Simulation summary

Mo3Si4 [I4/mmm], (110) surface | DFT (r2SCAN) | work function: 4.3 eV
intermetallic MnAl₅ [C2/m, #12], (100)-oriented surface | DFT (r2SCAN) | work function: 4.1 eV
intermetallic CaPb₇ [Fm3̄m, #225], (110)-oriented surface | DFT (r2SCAN) | work function: 3.7 eV
FePd4 [I4/m], (001) surface | DFT (r2SCAN) | work function: 4.7 eV
Ni₂GaAs (nickel gallium arsenide) [P2₁/c, #14], (100)-oriented surface, non-spin-polarized | DFT (r2SCAN) | work function: 4.9 eV
intermetallic TbAgGa₂ [Cmcm, #63], (131)-oriented surface | DFT (r2SCAN) | work function: 3.9 eV
intermetallic CrOs₃ [P6₃/mmc, #194], (101̄2)-oriented surface | DFT (r2SCAN) | work function: 4.7 eV
FeB-type ThSi, (102)-oriented surface | DFT (PBEsol) | work function: 3.6 eV
PdIrO₄ (palladium iridium oxide) [P2/m, #10], (101̄)-oriented surface | DFT (r2SCAN) | work function: 6.9 eV
PbSc₃N₂ (lead scandium nitride) [P6₃/mmc, #194], (101̄0)-oriented surface | r2SCAN+rVV10 | work function: 3.1 eV
Y5Ir3 [P63/mcm], (11-22) surface | DFT (r2SCAN) | work function: 3.1 eV
B2 MgAu, (221)-oriented surface | DFT (r2SCAN) | work function: 3.9 eV
full-Heusler Co₂CrAl, (210)-oriented surface | DFT (r2SCAN) | work function: 4.3 eV
Ba₄AsS₂ [Cmcm, #63], (011)-oriented surface | DFT (r2SCAN) | work function: 2.3 eV
intermetallic Mn₂Pd₃Sn [C2/m, #12], (010)-oriented surface | DFT (r2SCAN) | work function: 4.4 eV
W₂Co₂₁B₆ (tungsten cobalt boride) [Fm3̄m, #225], (111)-oriented surface | DFT (r2SCAN) | work function: 4.5 eV
intermetallic Ca₈Y [I4/mmm, #139], (110)-oriented surface | DFT (r2SCAN) | work function: 2.7 eV
Ba3PdIn2 [Pnma], (101) surface | DFT (r2SCAN) | work function: 2.3 eV
intermetallic DyPd₁₅Sn₄ [P4/mmm, #123], (113)-oriented surface | DFT (r2SCAN) | work function: 4.5 eV
Mn₈Ge (manganese germanide) [Fmmm, #69], (113)-oriented surface | DFT (r2SCAN) | work function: 3.8 eV
CaMnC (calcium manganese carbide) [P4/nmm, #129], (001)-oriented surface | r2SCAN+rVV10 | work function: 3.4 eV
BiCo₂O₆ (bismuth cobalt oxide) [P3̄1m, #162], (0001)-oriented surface | DFT (r2SCAN) | work function: 5.0 eV
intermetallic YbPtIn [P6̄2m, #189], (303̄2)-oriented surface | DFT (r2SCAN) | work function: 3.6 eV
intermetallic LaNiIn₄ [Cmcm, #63], (110)-oriented surface, non-spin-polarized | DFT (r2SCAN) | work function: 3.6 eV
SnV₂O₆ (tin vanadium oxide) [P3̄1m, #162], (101̄1)-oriented surface | DFT (r2SCAN) | work function: 5.3 eV
intermetallic Y₅Au₂ [C2/c, #15], (301̄)-oriented surface | DFT (r2SCAN) | work function: 3.1 eV
intermetallic Sr₃Ni₄Zn₄ [I4̄3m, #217], (110)-oriented surface, non-spin-polarized | DFT (r2SCAN) | work function: 2.4 eV
Ni2PdP [I-4], (110) surface, no spin | DFT (r2SCAN) | work function: 4.8 eV
intermetallic GdZnSn [P6₃/mmc, #194], (101̄2)-oriented surface | DFT (r2SCAN) | work function: 4.0 eV
Zr2Ir [I4/mcm], (332) surface | DFT (r2SCAN) | work function: 3.8 eV
Sc₂C (scandium carbide) [P3̄m1, #164], (0001)-oriented surface | DFT (r2SCAN) | work function: 3.8 eV
famatinite Cu₃SbS₄, (102)-oriented surface | DFT (r2SCAN) | work function: 5.4 eV